| Compound | Space group | Case | Theory | Remark | Result |
|---|---|---|---|---|---|
| first-order saddle point of the gas-phase ligand-exchange reaction Ga(C₂H₅)₃ + SiH₃N(CH₃)₂ -> Ga(N(CH₃)₂)(C₂H₅)₂ + SiH₃CH₂CH₃ | - | singlet PES | ωB97X-D3(BJ) | - | absolute value of the imaginary frequency 264 cm⁻¹; d(Ga–Si) of the additional bond between the reactants 2.69 Å; Mayer bond order for the additional inter-reactant Ga-Si bond 0.16; Hirshfeld group charge Q of the atoms originating from the first reactant 0.05 e |
| gaseous Mg(NHMe)2 | - | name: bis(methylamido)magnesium | binary-encounter-Bethe (BEB) theory on G0W0 levels//ωB97X-D3(BJ) | not checked against measurements | electron kinetic energy at the ionisation cross-section peak (E_peak) 68 eV |
| Mg diffusion along the symmetrical [1-10] tilt boundary (Σ = 3, (112) boundary plane) in face-centred cubic Al | - | - | DFT-r2SCAN | this method missed its lab check; may depend on the cell's width | activation energy in the easiest direction minus the bulk value -0.50 eV; difference between grain-boundary and bulk activation energies plus segregation energy (lowest-barrier direction) -0.74 eV |
| bixbyite In₂O₃ | Ia-3, #206 | nearest-neighbor V_In–Sn_In pair, first In site 6-coordinate by O, mean 2.18 Å, second In site 6-coordinate by O, mean 2.19 Å, spin-only moments 1 μB (charge +1) and 0 μB (charge 0) | DFT-HSE06 | one charge is never the lowest (negative U) | mass-weighted displacement ΔQ between charge states +1 and 0 3.46 amu^½ Å; largest atomic displacement between the +1 and 0 charge states 0.13 Å |
| regular O atom (as a self-trapping site) near the interface of amorphous Al2O3 on amorphous InGa3Zn2O8 | - | site in the amorphous Al₂O₃ film, 1.9 Å off interface 2, CN = 2 (Al) | TASK | one site in one model; the same calculation in HSE06 missed its lab check | defect effective U parameter centered on charge state +1 0.46 eV |
| Si(001)-2×1 surface without adsorbates | - | band of the antisymmetric B-H stretch of BH2 bonded to C and Si (one mode per cell) at the reacting site after the step BH3(g) → BH2* + H* (at the two atoms of one dimer (bare Si and bare C)), slab model with a cell area of 2.4 nm² | rev-vdW-DF2 | not checked against measurements; the product may have lower forms | IR intensity per cell from the dynamic dipole normal to the surface 0.0 km/mol |
| bare Ti(0001) surface | - | surface Ti atom (bonded to 9 Ti, and to C and Co of the adsorbate; 0.2 Å above the adsorbate-free surface's top heavy atom) beside the adsorbed product of the step CoCp(CO)2 → Co(C5H5)(CO)* + CO*, adsorbed at a surface density of 0.84 × 10¹⁴ per cm² | r2SCAN ΔSCF on r2SCAN+rVV10 geometries | its lab check passed, but had no case like this; the product may have lower forms | binding energy of the Ti 2p3/2 photoemission line (zero at the Fermi level, calibrated using one measured line) 453.72 eV; Ti 2p3/2 CLS relative to the substrate component 0.00 eV; ΔBE_initial(Ti 2p3/2) vs. substrate peak 0.16 eV; final-state contribution to the Ti 2p3/2 core-level shift relative to the substrate peak -0.16 eV |
| Al vacancy near the interface of SiO₂ on the polar faces of Al₀.₂₅Ga₀.₇₅N | - | depth 5.8 Å into Al₀.₂₅Ga₀.₇₅N from interface 1 (metal-face Al₀.₂₅Ga₀.₇₅N(0001)/SiO₂ interface), bonded to 4 N | HISS | one site in one model; shallow levels aren't counted; the defect moves or rebonds away from this site | lowest-energy charge state with the Fermi level at the Al₀.₂₅Ga₀.₇₅N valence band edge 4 e; charge state with the lowest formation energy for E_F at the CBM of Al₀.₂₅Ga₀.₇₅N -3 e |